[HSE06 hybrid DFT] rhombohedral lanthanum lutetium oxide [R3̄], without spin polarization: volume = 16.1 Å³/atom
[r2SCAN+rVV10] HgCd4ZnTe2Se4 [Cm]: volume = 29.3 Å³/atom
[r2SCAN+rVV10] trigonal InGeAsO₆ [P3̄1c]: volume = 10.4 Å³/atom
[r2SCAN meta-GGA] Fe11B3 [Fm-3m]: volume = 10.7 Å³/atom
[r2SCAN meta-GGA] rhombohedral CaY₇Si₈Te₂₄ [R3]: volume = 34.8 Å³/atom
[HSE06 hybrid DFT] rhombohedral Li₃Co₃TaO₇ [R3]: volume = 9.4 Å³/atom
[r2SCAN meta-GGA] YHf7S12 [C2/m]: volume = 20.6 Å³/atom
[HSE06 hybrid DFT] monoclinic Ca₂YGa₃HfSi₂O₁₄ [C2]: volume = 12.4 Å³/atom
[r2SCAN+rVV10] tetragonal Mg₂SiSb₂Te [I4̄m2]: volume = 30.9 Å³/atom
[r2SCAN meta-GGA] GdPaSn2V8O28 [P-1]: volume = 17.4 Å³/atom
[r2SCAN+rVV10] tetragonal Hf₃SeS [I4mm]: volume = 19.8 Å³/atom
[r2SCAN meta-GGA] cubic CdIr₂S₄ [Fd3̄m]: volume = 19.1 Å³/atom